Formula; Symmetry; Case; Theory; Remark; Result
TiN; Fm-3m; Cu migration by the vacancy mechanism, on Ti's site, paired with a vacancy of Ti; RPBE on r²SCAN geometries; "not checked against measurements; activation energies built on it missed their lab check"; "Em (3D) 2.64 eV; highest saddle-point energy for solute jumps, relative to the most stable solute–vacancy pair 0.17 eV"
organosilicate glass (SiCOH) with CH2 as a quarter of its bridges (modelled as Si32C16O48H32); -; one CO2 molecule, at one cell's bottleneck, in a ring of 8 Si, 2 C and 6 O atoms, centred 2.06 Å from the nearest atom of the undisturbed glass, closest contact C to H 2.25 Å; PBE0-D3(BJ) on r²SCAN+rVV10 geometries; "not checked against measurements; the glass is a bond-switching model"; "overall permeation barrier along the optimal minimum-energy path (MEP) through the glass, referenced to the isolated gas species 0.64 eV; diffusion energy barrier ΔE_diff (top of the easiest pathway through the glass, with the lowest-energy site as zero) 1.09 eV"
amorphous InGaZnO4 with 6.9 OH per nm²; -; "surface Ga atom (bonded to 4 O; 1.7 Å below the adsorbate-free surface's top heavy atom; one of 2 alike) beside the adsorbed product of the step O-H* + O-Mg(C5H5)* → (O)2Mg* + CpH (earlier: MgCp2 binds at O-H and loses Cp as CpH), coverage 0.86 per nm²"; r²SCAN+rVV10; "one small patch, and a learned potential made the glass; the surface is metastable, as it has a lower form; the product may have lower forms"; "smallest bond length d(Ga–O) 1.79 angstrom; largest bond length d(Ga–O) 2.13 angstrom"
initially bare AlN(10-10) surface at HBr coverage of 2.2 nm⁻²; -; surface area of 0.93 nm² per cell; r²SCAN+rVV10; from a provisional projection; "initial-state average ICOHP of the back bonds to N left unbroken, for surface Al that gains 1 added Br neighbors -6.41 eV; mean ICOHP of the intact Al–N back bonds after modification, for surface Al bonded to 1 added Br -5.43 eV"
hydroxylated α-Al2O3(0001) with 15.3 bridging OH/nm²; -; reaction O-H* + Hf(OtBu)4 → O-Hf(OtBu)3* + tBuOH (first ligand exchange), A = 1.37 nm² per surface cell; transition-state theory on HSE06-D3(BJ)//r²SCAN+rVV10; "r2SCAN+rVV10 missed its lab check on barriers; crowded by its periodic images"; "log10 of the rate constant in s⁻¹ from the adsorbed state at 100 °C 8.1; log10 of the rate constant in s⁻¹ from the adsorbed state at 200 °C 9.1; log10 of the rate constant in s⁻¹ from the adsorbed state at 300 °C 9.8; log10 of the rate constant in s⁻¹ from the adsorbed state at 400 °C 10.2"
gaseous InHFCl; -; name: chlorofluorohydridoindium; ωB97X-D3(BJ); -; "In Hirshfeld charge 0.70 e; H Hirshfeld charge -0.08 e; F Hirshfeld charge -0.37 e; Cl Hirshfeld charge -0.25 e"
gas-phase ligand exchange Ru(EtCp)(dmpd) + AlH3 → RuH(dmpd) + AlH2(EtCp); -; dmpd: 2,4-dimethylpentadienyl; ωB97X-D3(BJ); -; "singlet TS entropy with respect to the isolated reactants (step 1 of 2, 298 K, 1 bar) -165.2 J/(mol K); zero-point energy contribution to the transition-state enthalpy relative to the separated reactants (singlet pathway, step 1 of 2) 7.4 kJ/mol"
zincblende GeSi; -; N substituting for Ge; HSE06; this method missed its lab check; lowest stable charge state q -1 e
silicon (Si); -; In–vacancy pair (V_Si–In_Si), paramagnetic S = 1/2 center, net charge 0, roughly C2h geometry; PBEsol on HSE06 geometries; sensitive to the k-mesh; "total spin-up minus spin-down population of the In atoms 0.01 electrons; total spin-up minus spin-down population of the Si atoms 0.99 electrons"
alpha-quartz silicon dioxide; -; Te substituting for O, spin-polarized, total moment 1 μB at charge state +1 and 0 μB at charge state 0; r²SCAN + one-dimensional multiphonon theory with HSE06 coupling; "other routes probably dominate; such values missed their lab check badly, and real capture can be far faster"; direct MPE hole capture cross section at 300 K (initial charge 0) 4.2e-19 cm²
a parallel bilayer of WSe2 sliding from AbA BcB to AbA CaC stacking; -; under a vertical pressure of 2 GPa, sites lettered from the bottom, anions in capitals; LDA; not checked against measurements; "in-plane lattice parameter a constrained to the monolayer value 3.252 angstrom; shift in the vacuum electrostatic potential step, Δ(V_above − V_below) 191.2 mV; switchable 2D polarisation (half the magnitude of the change in vertical dipole per unit area) 0.846 pC/m; interlayer slip barrier 33.55 meV per unit cell; area-normalized sliding barrier 3.663 meV/Å^2; theoretical shear strength for interlayer slip 989 MPa"
BAs; F-43m; inclusion of four hexagonally stacked layers on (111), both faces together; PBEsol on r²SCAN geometries; not checked against measurements; fault energy per unit area 85.6 mJ/m²
fourth transition state in the aqueous cleavage of the Si-N bond of SiF3-N(SiH3)2 (a cluster model of silicon nitride) by NH2O⁻; -; "3 further explicit waters, etchant at 1 mol/L, associative path; at this point: Si-O forms"; ωB97M-V/SMD//B3LYP-D4; -; "Si(central)–N(leaving) Wiberg index 0.64; central Si atomic charge (IAO) 1.91 e; leaving N atom charge (IAO) -1.34 e; Si-O Wiberg bond order (forming bond) 0.15"
hydroxyl-covered monoclinic HfO2(-111) with OH densities of 2.3 nm⁻² (terminal) and 2.3 nm⁻² (bridging); -; "C atom (bonded to 2 F and 2 C; one of 4 alike) of intact adsorbed octafluorocyclobutane, coverage 0.76 × 10¹⁴ cm⁻²"; r²SCAN+rVV10; -; "smallest bond length d(C–F) 1.33 angstrom; largest bond length d(C–F) 1.34 angstrom; bonded C–C distance 1.57 angstrom; height relative to the topmost heavy atom of the surface before adsorption 3.2 angstrom"
SiO2 on Si0.5Ge0.5(001) strained to Si; -; Si dangling bond (backed by two Si and one Ge, a model of the Pb1 centre) near the interface, 1.0 Å into the Si0.5Ge0.5 from interface 1, total charge +1, reaction: Si-H + H on an anion → bare Si + H2; r²SCAN + harmonic transition-state theory; "one path at one site in one model; the reactants have a lower arrangement; a lower spin state wasn't relaxed; only H's modes are counted; no tunnelling; the same calculation in HSE06 missed its lab check"; "ratio of forward rate constants for H and D, kf(H)/kf(D), at 125 °C 2.8; ratio of forward rate constants for H and D, kf(H)/kf(D), at 400 °C 1.9"
bare Co(0001) substrate; -; ordered monolayer of the sulfonic acid C18H38O3S (R-SO3H → RSO3* + ½ H2, R = octadecyl), grafting density 4.76 molecules/nm², 1 per simulation cell; rev-vdW-DF2; "this kind of calculation missed its lab check; such changes were mostly too negative"; ΔΦ -2.03 eV
HfO2:Ba (6.25 cat%) in the monoclinic P21/c phase with compensating V_O on 3.12% of sites; -; coherent with the (001) plane of the polar phase at +2% biaxial strain, in its own most stable orientation, one SQS supercell (Hf30Ba2O62); r²SCAN+rVV10; the monoclinic phase is strongly distorted; "mass density ρ 9.789 g/cm3; effective frequency of the polar lattice vibrations 318 cm-1"
the reaction CH2C(O)CHCHCH* + O* → CH2C(O)CHCCH* + OH* on Mo(110); -; -; RPBE//rev-vdW-DF2; -; barrier height from the separately adsorbed reactants 1.70 eV
O vacancy in amorphous In–Ga–Zn–O with a cation ratio In:Ga:Zn of 1:4:1; -; simulation cell of 174 atoms, sample ID 2, Fermi level at the conduction band bottom, energies vs. ½O2; HISS; "a learned potential made the glass; not checked against measurements"; E_f + Em (lowest formation energy, long-range migration barrier), q = +2 5.25 eV
CH3CH2CH2CH3 on Ir(111); -; -; rev-vdW-DF2; this method missed its lab check; "adsorption energy, with more negative values meaning stronger binding -0.53 eV; ΔE_form (ref. CH4(g) and H2(g)) 1.42 eV"
reaction Co(Cp)* → Co(cyclo[CCHCHCHCH])* + H* on Co/Si-terminated CoSi(100) precovered with 13.7 Si per nm²; -; in-plane cell area 1.17 nm²; harmonic transition-state theory on rev-vdW-DF2; "this method missed its lab check on clean surfaces' barriers; the surface itself rearranges"; log10 of the reverse rate constant in s⁻¹ at 300 °C, per site at unit coverages -4.2
gas-phase dissociative electron attachment e⁻ + SiCl(OMe) → Si(OMe)⁻ + Cl; -; -; ωB97M-V//ωB97X-D3(BJ); not checked against measurements; thermodynamic threshold energy at 0 K 4.39 eV
neutral Cd atom interacting with a neutral Sb atom in vacuum; -; lowest state found, a positive value means Sb is the positive end of the dipole; scalar-relativistic r²SCAN; -; "μ at 1.4 Å separation -0.57 D; μ at 1.5 Å separation -0.98 D; μ at 1.6 Å separation -1.34 D; μ at 1.8 Å separation -1.98 D; μ at 2 Å separation -2.50 D; μ at 2.2 Å separation -2.93 D"
3C-silicon carbide; F-43m; Co substituting for Si, q = +1, defect density 1×10²⁰ cm⁻³, without phonon-carrier scattering; r²SCAN + T-matrix and Boltzmann transport; "this method missed its lab check on dopants that give free carriers; the defect's scattering is probably a little low; may not be converged in the phonon mesh"; κL (300 K, defect IFC perturbation only) 391 W/(m·K)
gaseous Hf(OMe)3(OiPr); -; -; PBE0-D3(BJ); -; "Hf-O bond distance, center to ligand 1.916 angstrom; IAO atomic charge at the Hf center 1.57 e; atoms-in-molecules (AIM) charge of the central Hf atom 2.69 e"
cubic yttria; -; Si substituting for Y, charge state +1, at the Y site coordinated by 6 O at 2.25–2.33 Å; r²SCAN; -; "mean Bader charge per atom for 4 O atoms lying 1.7 Å from the defect center -1.59 e; mean Bader charge per atom for 2 O atoms lying 3.0 Å from the defect center -1.42 e; net Bader charge of one yttrium atom located 3.5 Å from the centre of the defect 2.20 e; net Bader charge of one yttrium atom located 3.6 Å from the centre of the defect 2.20 e; mean Bader charge per atom for 6 Y atoms lying 3.7 Å from the defect center 2.21 e; mean Bader charge per atom for 2 Y atoms lying 3.8 Å from the defect center 2.21 e"
L12 Al3Lu(111) under a thin melt-quenched TiN layer; -; layer atom density 43 per nm², sample mean (N = 2), simulation cell area 120 Å²; LAK + Boltzmann transport; "the same calculation in r2SCAN missed its lab check on pure metals; a learned potential made the layer; so thin a layer can crystallize, which makes the result depend on the cell"; "diffuse scattering fraction 1 - p (0 for specular scattering) 0.829; surface-scattering contribution to the resistivity–thickness product per surface, thick-film limit 18.32 μΩ cm nm"
clean tungsten (110) surface; -; "reaction HfCpCl3 → Hf(C5H5)Cl2* + Cl* (HfCpCl3 = trichloro(cyclopentadienyl)hafnium) at a full inhibitor layer of acetic acid (bound by AcOH → C2H3O2* + ½ H2; 7.4 per nm²), less one molecule per cell,, A = 1.48 nm² per cell"; r²SCAN+rVV10; "its electronic state is in doubt; the inhibitors move aside, over an unknown barrier"; "Bader partial charge on the reacting W atom in the transition-state structure 0.30 e; Bader partial charge on the reacting Hf atom in the transition-state structure 1.95 e; Bader partial charge on the reacting Cl atom in the transition-state structure -0.62 e"
gaseous C2F5COF; -; name: pentafluoropropionyl fluoride; ωB97M-V//ωB97X-D3(BJ); -; "proportion of C 2p character in the extra electron's orbital in the optimised anion structure 42 %; proportion of O 2p character in the extra electron's orbital in the optimised anion structure 31 %; proportion of C 2s character in the extra electron's orbital in the optimised anion structure 11 %; proportion of F 2p character in the extra electron's orbital in the optimised anion structure 8 %; portion of the geometry-optimised anion's extra-electron orbital falling outside the shells occupied in the free atoms 8 %; RMS radius of the excess-electron orbital in the relaxed anion 1.6 angstrom"
gas-phase insertion pathway from SiCl(CH3)3 + SiH2 to CH3SiH2SiCl(CH3)CH3; -; -; ωB97X-D3(BJ); -; "Hirshfeld charge on the less positive Si at the reaction site in the product 0.22 e; Hirshfeld charge on the more positive Si at the reaction site in the product 0.28 e"
4-layer MoSe2 with AbA BcB AbA BcB stacking; -; stacking written from the bottom layer up, anion sites capitalized; r²SCAN+rVV10; -; "in-plane lattice parameter a constrained to the monolayer value 3.302 angstrom; electrostatic potential offset between vacuum plateaus (top minus bottom) -48.3 mV; out-of-plane polarization P_2D (positive upward) -0.428 pC/m"
gaseous SbO⁻; -; triplet, anion of: antimony monoxide; ωB97X-D3(BJ); -; "Sb Hirshfeld charge -0.43 e; O Hirshfeld charge -0.57 e; unpaired spin population on antimony from Hirshfeld analysis 1.55; unpaired spin population on oxygen from Hirshfeld analysis 0.45"